Computed values

At the DFT-PBEsol level, cubic AlBa<sub>2</sub>O<sub>6</sub>Pa (space group Fm-3m) shows a hole self-trapping energy by the polaron equations of 0.31 eV, a depth of the self-trapped hole's level by the polaron equations of 0.83 eV, a root-mean-square radius of the self-trapped hole of 3.5 Å, a largest move of an atom round the self-trapped hole of 0.06 Å, an electron self-trapping energy by the polaron equations of 0.85 eV and a depth of the self-trapped electron's level by the polaron equations of 1.73 eV.